First-principles data

| Crystal | Case | Method | Remark | ¹⁷O quadrupole coupling C_Q (eQV_zz/h) [MHz] |
|---|---|---|---|---|
| amorphous InGaZnO4 of low density (5.24 g/cm³) | O atom (bonded to 3 In and 1 Ga; 2.30 Å from the defect) at interstitial H (charge -1; as H on metal; nearest metals Ga at 1.6 Å, In at 2.7 Å, Ga at 2.7 Å, Ga at 2.9 Å and Zn at 2.9 Å) | HSE06 on r²SCAN geometries | such values missed their lab check; a learned potential made the glass; usually not the lowest form at this charge | 4.42 |